crystal, space group, theory, remark, energy of mixing from PbS and PbTe in the Fm-3m structure [meV/atom]
Pb4Te3S, Pm-3m, DFT (PBEsol), doubtful: the cell and its end members may not have kept one structure, 61.42